PBE+D4 run on orthorhombic Al3GaInP5 (space group Imm2, orthorhombic), +2.4% biaxial strain in the (010) plane finished: hole eff. mass (directional harmonic avg.) = 0.310 m₀, strain energy = 12.63 meV/atom, mean biaxial stress (tension positive) = 3.883 GPa
DFT (PBE) run on monoclinic VTa3O10 (space group Pm, monoclinic), on the lattice of Ta3NbO10 (remark: doubtful) finished: hole eff. mass (directional harmonic avg.) = 2.530 m₀
DFT (PBE) run on LuScTa2Se8 (space group Cm), -1.5% biaxial strain in the (010) plane finished: hole eff. mass (directional harmonic avg.) = 0.457 m₀, strain energy = 3.086 meV/atom, mean biaxial stress (tension positive) = -1.181 GPa
DFT (LDA) run on Mg2CdZnO4 (space group P4mm) finished: hole eff. mass (directional harmonic avg.) = 0.645 m₀
PBE+D3 run on trigonal ordered Rb0.5Li1.5O (space group P-3m1, trigonal) finished: hole eff. mass (directional harmonic avg.) = 6.158 m₀
DFT (PBE) run on trigonal AlBN2 (space group P3m1, trigonal) finished: hole eff. mass (directional harmonic avg.) = 0.855 m₀
LAK run on AuAlS2 (space group P-3m1) (remark: doubtful) finished: hole eff. mass (directional harmonic avg.) = 0.637 m₀
PBEsol+U run on orthorhombic Ti2SrPbO6 (space group Pmm2, orthorhombic) (remark: doubtful) finished: hole eff. mass (directional harmonic avg.) = 1.394 m₀
DFT (PBE) run on orthorhombic Al2GaInSb4 (space group Pmm2, orthorhombic) finished: hole eff. mass (directional harmonic avg.) = 0.092 m₀
revPBE run on Al3PAs2 (space group P3m1) finished: hole eff. mass (directional harmonic avg.) = 0.275 m₀
WC run on Ga3Al2P2Sb3 (space group Cm) finished: hole eff. mass (directional harmonic avg.) = 0.248 m₀
DFT (PBEsol) run on NbS2Br2, 2D slab (remark: doubtful) finished: hole eff. mass (directional harmonic avg.) = 3.477 m₀